DFT results

Compound	Space group	Case	measured	Functional	Remark	Result
monoclinic CaCl<sub>6</sub>Mn	C2	-	-	r²SCAN+rVV10	-	average volume per atom 26 Å³/atom
Sc2TeSeCl2	C2/c	-	-	rev-vdW-DF2	-	average volume per atom 26 Å³/atom
CsCl-type RhIn	Pm-3m	Mn substituting for In, 1 in 16	-	DFT (r2SCAN)	-	density of states within about 0.4 eV of the Fermi energy 0.434 states/eV per atom; spin polarization near E<sub>F</sub> 4.11 %; total magnetic moment per cell 5.229 μB; maximum spin magnetic moment on a single atom 4.258 μB
monoclinic AsGa<sub>3</sub>NSb	Cm	-	-	r²SCAN-L	-	density of states within about 0.4 eV of the Fermi energy 0.105 states/eV per atom
ZrFe5Ga7	Cm	-	-	DFT (r2SCAN)	-	density of states within about 0.4 eV of the Fermi energy 0.445 states/eV per atom; spin polarization near E<sub>F</sub> -21.04 %; maximum spin magnetic moment on a single atom 2.720 μB
tetragonal FeGe<sub>2</sub>LaRu	I-4m2	neutral Ru-site vacancy, 25-atom supercell, elemental reference states	-	PET-OMat-S (machine-learned potential)	-	formation enthalpy 0.7 eV
tetragonal Ir<sub>4</sub>Mn	I4/m	(001) surface, t<sub>film</sub> = 7.6 Å	-	HSEsol	not the ground state	magnetization M 0.6 μ_B/atom
cubic GaMn<sub>3</sub>	Pm-3m	-	GaMn3 (tetragonal, I4/mmm): density 7184 kg/m³, or 7.184 g/cm³ (300 K, from X-ray cell)	DFT (PBEsol)	-	lattice parameter a 3.582 Å; ρ<sub>calc</sub> 8.477 g cm⁻³; ⟨d<sub>NN</sub>⟩ 2.533 Å; mean interatomic distance between gallium and its 12 nearest neighbouring atoms 2.533 Å
trigonal C<sub>4</sub>MoSiW<sub>2</sub>	P3m1	neutral C-site vacancy (next to 1 Mo and 3 Si), 32-site supercell	-	hybrid DFT (HSE06)	-	density of states within about 0.4 eV of the Fermi energy 0.349 states/eV per atom
zinc-blende CdSe	F-43m	Ge substituting for Cd, 1 in 16	-	r²SCAN+D3(BJ)-ATM	doubtful: it includes the strain energy of another functional's geometry	ΔE<sub>sub</sub> 1.9 eV
InPd<sub>2</sub>Y<sub>2</sub>	-	slab model of the (100) surface, ~8 Å thick	-	DFT (r2SCAN)	-	electron work function 3.2 eV
aluminum nitride (AlN)	-	Na substituting for Al, 1/24 substitution	-	PET-OMat-S+D3(BJ) (machine-learned potential)	-	ΔE<sub>sub</sub> 7.1 eV
tetragonal K<sub>2</sub>NbO<sub>6</sub>Ti	P4mm	neutral K-site vacancy (site 1 of 2), 30-atom supercell, elemental reference states	-	DFT (PBEsol)	-	formation enthalpy 4.7 eV
YNi3Si3	I4/mmm	-	-	DFT (PBEsol)	-	density of states within about 0.4 eV of the Fermi energy 0.373 states/eV per atom
tetragonal AuMgSr<sub>2</sub>	P4/mmm	(110) surface, t<sub>film</sub> = 8.1 Å	-	DFT (PBEsol)	-	electron work function 2.7 eV
orthorhombic Nb<sub>5</sub>Ti	Cmmm	(100) surface, t<sub>film</sub> = 9.2 Å	-	DFT (PBEsol)	-	electron work function 4.6 eV